Q: What does r2SCAN+rVV10 give for a free-standing (-101) film of 8 cation layers cut from monoclinic (P21/c) ZrO2 (with 1 NH3 taken up on each face per 35 Å² cell) (remark: not checked against measurements)?
A: The mean bond length of NH3 bound to 1 cation (at the surface) is 2.40 Å, the mean Bader charge of NH3 bound to 1 cation (at the surface) is 0.05 e, the mean bond length of O bound to 2 cations (at the surface) is 2.06 Å, the mean Bader charge of O bound to 2 cations (at the surface) is -1.30 e, the mean bond length of O bound to 3 cations (at the surface) is 2.12 Å and the mean Bader charge of O bound to 3 cations (at the surface) is -1.32 e.

Q: What does r2SCAN+rVV10 give for the 6-cation-layer rutile (P42/mnm) TiO₂(101) slab in vacuum (2×1 slab model with a 50 Å² cross section, 2 NH₃ added to each of its two faces) (remark: not checked against measurements)?
A: The mean bond length of NH3 bound to 1 cation (at the surface) is 2.20 Å, the mean Bader charge of NH3 bound to 1 cation (at the surface) is 0.09 e, the mean bond length of O bound to 2 cations (at the surface) is 1.87 Å, the mean Bader charge of O bound to 2 cations (at the surface) is -1.14 e, the mean bond length of O bound to 3 cations (at the surface) is 2.01 Å and the mean Bader charge of O bound to 3 cations (at the surface) is -1.21 e.